DFT results

| Formula | Theory | Remark | Result |
|---|---|---|---|
| melt-quenched amorphous niobium hafnium yttrium zirconium oxide (Hf/(Nb+Hf+Y+Zr) = 0.26, Y/(Nb+Hf+Y+Zr) = 0.2, Zr/(Nb+Hf+Y+Zr) = 0.06) | r2SCAN+rVV10 | a learned potential made the glass | mean Born effective charge (BEC) on hafnium atoms 5.19 e; mean Born effective charge (BEC) on niobium atoms 5.72 e; mean Born effective charge (BEC) on oxygen atoms -2.45 e; mean Born effective charge (BEC) on yttrium atoms 4.17 e; mean Born effective charge (BEC) on zirconium atoms 5.26 e |
| melt-quenched amorphous hafnium lanthanum aluminum zirconium oxide (La/(Hf+La+Al+Zr) = 0.31, Al/(Hf+La+Al+Zr) = 0.25, Zr/(Hf+La+Al+Zr) = 0.07) | r2SCAN+rVV10 | a learned potential made the glass | mean Born effective charge (BEC) on aluminum atoms 2.86 e; mean Born effective charge (BEC) on hafnium atoms 4.75 e; mean Born effective charge (BEC) on lanthanum atoms 4.15 e; mean Born effective charge (BEC) on oxygen atoms -2.38 e; mean Born effective charge (BEC) on zirconium atoms 4.84 e |